First-principles data

* FePd2PtNi4 (Pmmm): BLYP density of states within about 0.2 eV of the Fermi energy 1.187 states/eV per atom, near-E$_F$ spin polarization -64.47 %, largest atomic spin magnetic moment 3.043 μ_B
* vanadium lead carbide (V$_3$PbC) (#63): PET-OMAD-S (machine-learned potential) lowest ω$_{opt}$(Γ) (< 0 if imaginary) 65.07 1/cm
* tantalum cobalt iridium germanide (Ta$_2$CoIrGe$_2$) (#26), -1.2% biaxial strain in the (100) plane: GGA-PBEsol (remark: doubtful: the average over energy may be far from the value at the Fermi level itself, and can even change the other way) density of states within about 0.4 eV of the Fermi energy 0.465 states/eV per atom
* Ta-Mo-Ir compound Ta$_4$Mo$_3$Ir (#47), +0.8% biaxial strain in the (001) plane: r2SCAN meta-GGA maximum first-shell Ta–neighbour separation r$_{max}$ 2.806 Å, strain perpendicular to the (001) plane -0.764 %
* CuTe (P4/nmm): PBEsol+SOC density of states within about 0.2 eV of the Fermi energy 0.557 states/eV per atom
* francium rubidium potassium chloride (FrRbK$_2$Cl$_4$) (#10): PET-MAD-S 1.6 (machine-learned potential) cell volume per atom 36.2 Å^3/atom
* MnAg2 (C2/m), +0.5% biaxial strain in the (010) plane: GGA-PBEsol lattice parameter along the a axis 9.044 Å, unit-cell edge length b 3.901 Å, lattice constant c 5.687 Å, ρ$_{calc}$ 9.447 g cm⁻³, mean nearest-neighbor separation 2.763 Å, d$_{min}$(Ag–first shell) 2.785 Å
* Cs2Na3Br5 (C2/m): GGA-PBEsol electron effective mass m* 0.34 m₀
* molybdenum platinum telluride (MoPt$_3$Te$_8$) (#12): r2SCAN+rVV10 ⟨d$_{NN}$⟩ (Te site, 3-fold coordination) 2.709 Å
* Fe2N (P-31m): HSE06 hybrid DFT calculated energy band gap 0.00 eV
* Co-Ir-Ni-Cu compound CoIrNi$_2$Cu$_2$ (#12), on the lattice of CoIrPt2Cu2: PBEsol+SOC density of states within about 0.2 eV of the Fermi energy 1.278 states/eV per atom, largest atomic spin magnetic moment 1.855 μ_B, largest magnitude of the atomic orbital moment μ$_L$ 0.124 μ_B
* Cs2InF5 (P4/mmm): DFT-LDA calculated energy band gap 4.90 eV